Calculated properties

[PBE] rock-salt ZrB (Fm-3m): volume per atom = 14.7 Å^3/atom
[r2SCAN+U] Rb2CrVF6 (I4/mmm): calculated band gap = 1.98 eV
[r2SCAN+rVV10] Pb7Br2Cl12 (P-6): volume per atom = 26.5 Å^3/atom
[r2SCANh] ilmenite AgSbO3 (R-3): net magnetic moment μ = 0.00 Bohr magnetons per atom
[r2SCAN+U] Fe2TiO4 (C2/c): formation enthalpy = -2.24 eV per atom [observed: Fe2TiO4 (ulvöspinel, Fd-3m): formation enthalpy -1497.5 kJ/mol (298 K)]
[r2SCAN] Ag3BCl6 (C2/m): formation enthalpy = -0.81 eV per atom
[r2SCAN] TlThF5 (Cmcm): volume per atom = 16.8 Å^3/atom
[r2SCAN] CuPd6TmSb (F-43m): volume per atom = 17.2 Å^3/atom
[PBE] AlSbO4 (Pnc2): density = 5.63 g cm⁻³, formation energy ΔEcp relative to the most competing phases = 34 meV/atom, E_coh = 5.10 eV per atom
[r2SCAN] Ru3Ge3As4 (Im-3m): net magnetic moment μ = 0.00 Bohr magnetons per atom
[r2SCAN+rVV10] ordered SrSe0.25S0.75 (C2/m): net magnetic moment μ = 0.00 Bohr magnetons per atom
[r2SCAN+D3] ZrBrCl (Pnma): formation enthalpy = -1.76 eV per atom
[HSE06] ZrSeS (P21/m): calculated Eg (direct) = 1.50 eV
[PBE] MoFe2O6 (I4122): density = 1.43 g cm⁻³, formation energy ΔEcp relative to the most competing phases = 72 meV/atom, E_coh = 5.38 eV per atom
[HSEsol] CuPS (Pnma): calculated Eg (direct) = 0.66 eV, density = 4.12 g cm⁻³, formation energy ΔEcp relative to the most competing phases = 20 meV/atom
[r2SCAN] Ir3Si2 (P-3m1): density = 14.90 g cm⁻³, formation energy ΔEcp relative to the most competing phases = -83 meV/atom, E_coh = 6.82 eV per atom, total density of states (TDOS) at EF = 0.20 per eV per atom [observed: Ir3Si2 (hexagonal, P63/mmc): density 15.22 g/cm³]